Simulation summary

Q: What does DFT-r2SCAN give for triclinic CuTi₄V₇O₂₈ (P1)?
A: The modulus of elasticity in shear is 29 GPa and the elastic modulus is 72 GPa.

Task: estimate the DFT-r2SCAN result for orthorhombic La₂Ni₂In (Pbam).
Answer: modulus of elasticity in shear 26 GPa and elastic modulus 68 GPa

Task: estimate the r²SCAN+rVV10 result for monoclinic Cu₂In₂Te₃S (C2).
Answer: modulus of elasticity in shear 23 GPa and elastic modulus 60 GPa

Q: What does DFT-PBEsol give for Mn3Pd5 (Cmmm)?
A: The modulus of elasticity in shear is 75 GPa and the elastic modulus is 196 GPa.

Task: estimate the DFT-r2SCAN result for Ca2Ga3Si (Pmm2).
Answer: modulus of elasticity in shear 47 GPa and elastic modulus 110 GPa

Q: What does r²SCAN+rVV10 give for orthorhombic Li₄BaMg₂ (Cmmm)?
A: The modulus of elasticity in shear is 6 GPa and the elastic modulus is 15 GPa.

Q: What does r²SCAN+rVV10 give for monoclinic Hf₂CoIn (C2/m)?
A: The modulus of elasticity in shear is 51 GPa and the elastic modulus is 133 GPa.

Q: What does r²SCAN+rVV10 give for tetragonal ordered Hg₀.₅Zn₀.₅Se (P4̄m2)?
A: The modulus of elasticity in shear is 19 GPa and the elastic modulus is 51 GPa.